Simulation summary

Crystal; Symmetry; Theory; Remark; Result
Fm-3m PbF2(110) on R-3m KLuS2(10-14); -; r2SCAN+rVV10; -; "work of separation 0.856 J/m²; shortest distance across 2.09 Å; interface dipole -0.573 eV"
rhombohedral Al2O3(0001)/KO(111); -; r2SCAN+rVV10 with HSE06 band edges; -; "valence offset (film less substrate) -0.321 eV; conduction offset (film less substrate) 3.64 eV"
WTe2 on MoSSe; -; r2SCAN+rVV10; -; "binding energy 17.5 meV/Å²; spacing 3.74 Å; interface dipole -0.0363 eV"
Ba2Nb5O9(001)/CuAl2(110) junction; -; r2SCAN+rVV10; -; "work of separation 1.37 J/m²; shortest distance across 1.89 Å; contact potential -2.31 eV"
R-3m MgB9N(0001) on P63/mmc WS2(0001); -; r2SCAN+rVV10; -; "work of separation 0.425 J/m²; shortest distance across 2.02 Å; interface dipole 0.0135 eV"
cubic Ho2RuPt; Fm-3m; DFT-r2SCAN; -; "shear modulus 36 GPa; Young's modulus 99 GPa"
GaSb(110)/Ba4Ta2O9(0001), coincidence cell 2; -; r2SCAN+rVV10 with HSE06 band edges; -; "valence offset (film less substrate) 1.94 eV; conduction offset (film less substrate) -3.05 eV"
GaSb(100)/KMnF3(100); -; r2SCAN+rVV10 with HSE06 band edges; -; "valence offset (film less substrate) 2.70 eV; conduction offset (film less substrate) -1.76 eV"
WSSe on Mo0.5W0.5S2; -; r2SCAN+rVV10 with HSE06 band edges; -; electron barrier from the lower sheet into the upper 0.646 eV
InAs(110)–TiSi2 interface; -; DFT-r2SCAN; -; interface energy 1.29 J/m²
K(110)/CdF2(110) junction, coincidence cell 2; -; r2SCAN+rVV10; this method failed a lab check: work of separation; work of separation 1.77 J/m²
P63/mmc MnSb(10-10) on Pnma GeS(001); -; r2SCAN+rVV10 with HSE06 band edges; this method failed a lab check: a barrier's change between two metals on one substrate; "electron barrier 1.27 eV; hole barrier 0.418 eV"